Calculated properties

r2SCAN gives an O atom (bonded to 3 Ga; 3.74 Å from the defect) at interstitial H (charge +1; as a hydroxyl; nearest metals Ga at 2.4 Å, Ga at 2.5 Å, Ga at 2.7 Å, Ga at 3.0 Å and Ga at 3.5 Å) in amorphous Ga2O3 (remark: such values missed their lab check; a learned potential made the glass; includes a lasting rearrangement of the glass) a NQCC C_Q for ¹⁷O of 2.74 MHz and a quadrupolar asymmetry of 0.43.

r2SCAN gives an O atom (bonded to 1 In and 3 Ga; 2.94 Å from the defect) at an O vacancy (charge 0; the missing O was bonded to 3 Ga and 1 Zn; nearest metals Ga at 1.4 Å, Ga at 1.8 Å, Ga at 2.4 Å, Zn at 2.5 Å and Ga at 3.7 Å) in amorphous oxide with a metal composition of In:Ga:Zn = 1:4:1 (remark: such values missed their lab check; a learned potential made the glass) a NQCC C_Q for ¹⁷O of 2.78 MHz and a quadrupolar asymmetry of 0.75.

HSE06 on r2SCAN geometries gives an O atom (bonded to 2 In and 2 Ga; to 1 In and 2 Ga without the defect; 2.63 Å from the defect) at interstitial H (charge -1; as H on metal; nearest metals Ga at 1.6 Å, In at 2.3 Å, Zn at 2.7 Å, In at 2.8 Å and In at 3.3 Å) in amorphous In-Ga-Zn oxide (In:Ga:Zn = 3:2:1) (remark: such values missed their lab check; a learned potential made the glass; usually not the lowest form at this charge) a NQCC C_Q for ¹⁷O of -3.50 MHz.

r2SCAN with semicore states predicts that an O atom (bonded to 3 In and 1 Zn at 2.07 to 2.20 Å) in a-In-Zn-O (cation ratio In:Zn = 2:1) (no defects, quench #8) (remark: such values missed their lab check; a learned potential made the glass) has a NQCC C_Q for ¹⁷O of 3.22 MHz.

LAK on r2SCAN geometries gives an O atom (bonded to 2 In and 1 Ga; 3.91 Å from the defect) at interstitial H (charge +1; as a hydroxyl; nearest metals Ga at 2.4 Å, Ga at 2.4 Å, Ga at 2.4 Å, In at 2.8 Å and In at 2.9 Å) in a-In-Ga-O (cation ratio In:Ga = 2:1) (remark: such values missed their lab check; a learned potential made the glass) a NQCC C_Q for ¹⁷O of 4.90 MHz.

HSE06 on r2SCAN geometries gives an O atom (neighbours Ga at 1.82 Å (which has 4 O), In at 2.13 Å (5 O), In at 2.15 Å (6 O); 3.06 Å from the defect) at interstitial H (charge -1; as H on metal; nearest metals In at 1.9 Å, In at 2.0 Å, Ga at 2.7 Å, In at 3.1 Å and Zn at 3.2 Å) in amorphous oxide with a metal composition of In:Ga:Zn = 2:3:1 (remark: such values missed their lab check; a learned potential made the glass; usually not the lowest form at this charge; includes a lasting rearrangement of the glass) a NQCC C_Q for ¹⁷O of 5.07 MHz and a quadrupolar asymmetry of 0.41.

r2SCAN with semicore states predicts that an O atom (bonded to 4 Ga at 1.94 to 2.15 Å) in a-In-Ga-O (cation ratio In:Ga = 1:5) (no defects, quench #7) (remark: such values missed their lab check; a learned potential made the glass) has a NQCC C_Q for ¹⁷O of -2.52 MHz.

HSE06 on r2SCAN geometries predicts that an O atom (bonded to 2 In and 2 Zn; 3.06 Å from the defect) at interstitial H (charge -1; as a hydroxyl; nearest metals Zn at 2.2 Å, Zn at 2.4 Å, Zn at 2.5 Å, Zn at 2.5 Å and Zn at 2.6 Å) in a-In-Zn-O (cation ratio In:Zn = 1:2) (remark: such values missed their lab check; a learned potential made the glass; it may ionize in a larger cell; metals trap two of the electrons, and in HSE06 such forms are almost never as stable as charge +1; includes a lasting rearrangement of the glass) has a NQCC C_Q for ¹⁷O of -2.05 MHz.

HSE06 on r2SCAN geometries gives an O atom (bonded to 2 In and 1 Ga; 3.17 Å from the defect) at interstitial H (charge -1; as H on metal; nearest metals Zn at 1.6 Å, Zn at 1.7 Å, In at 3.1 Å, In at 3.4 Å and Zn at 3.4 Å) in amorphous In-Ga-Zn oxide (In:Ga:Zn = 5:1:6) (remark: such values missed their lab check; a learned potential made the glass; usually not the lowest form at this charge; includes a lasting rearrangement of the glass) a NQCC C_Q for ¹⁷O of 5.81 MHz.

r2SCAN with semicore states predicts that an O atom (bonded to 1 In, 1 Ga and 2 Zn at 1.87 to 2.37 Å) in a-InGaZnO4 (cooling rate 3 K/ps) (no defects, quench #6) (remark: such values missed their lab check; a learned potential made the glass) has a NQCC C_Q for ¹⁷O of 2.90 MHz.

r2SCAN gives an O atom (bonded to 2 Ga and 1 Zn; 2.83 Å from the defect) at an O vacancy holding two H (charge +2; as one H on metal and a hydroxyl; the missing O was bonded to 2 Ga and 1 Zn; nearest metals Ga at 1.9 Å, Ga at 1.9 Å, Ga at 3.5 Å, Zn at 3.8 Å and Ga at 3.8 Å) in a-Ga-Zn-O (cation ratio Ga:Zn = 1:1) (remark: such values missed their lab check; a learned potential made the glass; includes a lasting rearrangement of the glass; the sign means little, as η is near 1) a NQCC C_Q for ¹⁷O of 4.97 MHz and a quadrupolar asymmetry of 0.95.

HSE06 on r2SCAN geometries gives an O atom (bonded to 1 In, 1 Ga and 1 Zn; 2.95 Å from the defect) at interstitial H (charge +1; as a hydroxyl; nearest metals Ga at 2.4 Å, Ga at 2.5 Å, Zn at 2.9 Å, In at 3.1 Å and Ga at 3.2 Å) in amorphous oxide with a metal composition of In:Ga:Zn = 1:2:1 (remark: such values missed their lab check; a learned potential made the glass; the sign means little, as η is near 1) a NQCC C_Q for ¹⁷O of 5.52 MHz.